Computed values

HSE run on potassium sodium gold oxide K2Na3AuO4 (C2/m, No. 12), neutral vacancy on the K sublattice (V_K), 30-site supercell, all Δμ = 0 relative to the elemental phases (remark: doubtful: it includes the strain energy of another functional's geometry) finished: formation energy = 2.7 eV
r²SCAN run on Cd4SeSTe2 (I-4, No. 82) finished: bulk modulus = 48 GPa
GAM run on intermetallic CrIrPt2 (P4/mmm, No. 123) finished: density of states within about 0.4 eV of the Fermi level = 1.153 states/eV per atom, spin polarisation near the Fermi level = 47.88 %, largest spin moment on one atom = 2.786 μB
mBEEF run on PtIrRaSe2O4 (C2, No. 5) (remark: doubtful: it includes the strain energy of another functional's geometry) finished: energy of mixing from RaIrPtO6 and RaIrPtSe6 in the P312 structure = 137.0 meV/atom
DFT-LDA run on zirconium nickel copper silicide ZrNiCuSi2 (I-4m2, No. 119) finished: density of states within about 0.4 eV of the Fermi level = 0.304 states/eV per atom
r2SCAN+rVV10 run on delta-tungsten mononitride, Y replacing W (Y_W), 1 in every 18 substituted (remark: doubtful: the cells may differ in a second way, such as a distortion that only some of them made, so their differences needn't come from the stated change) finished: density of states within about 0.4 eV of the Fermi level = 0.400 states/eV per atom
r²SCAN run on intermetallic IrPd3 (I4/mmm, No. 139) finished: volume = 15 Å³/atom
GAM run on LaNiCu2 (R3m), neutral Cu vacancy (10-fold site), 32-atom cell, from the pure elements (remark: doubtful: it includes the strain energy of another functional's geometry) finished: formation energy = 0.6 eV